Computed values

Task: estimate the r2SCAN+rVV10 result for a C atom (bonded to 3 H and In; C-In 2.20 Å) of intact adsorbed (3-dimethylaminopropyl)dimethylindium on amorphous InGaZnO$_{4}$ surface at a coverage of 6.9 OH per nm² (at a coverage of 0.86/nm²) (remark: one small patch, and a learned potential made the glass; the surface is metastable, as it has a lower form; partly dissociated, with a bond stretched by over 18%; a bond of the surface opens).
Answer: shortest bond length C-H 1.09 Å, longest bond length C-H 1.10 Å and height above the adsorbate-free surface's top heavy atom 1.0 Å